At the r2SCAN ΔSCF on r2SCAN+rVV10 geometries level, a surface Al atom (bonded to 4 O, and to O of the adsorbate; 1.1 Å below the adsorbate-free surface's top heavy atom) beside intact adsorbed acetic acid on bare amorphous Al2O3 substrate (at a coverage of 0.90/nm²) (remark: one small patch, and a learned potential made the glass; at best metastable, as a reacted form is lower) shows an Al 2p3/2 chemical shift referenced to the substrate's own Al 2p3/2 line of 0.38 eV, an Al 2p3/2 initial-state shift vs. the substrate line of 0.24 eV and an Al 2p3/2 core-level shift from the substrate line (final-state part only) of 0.14 eV.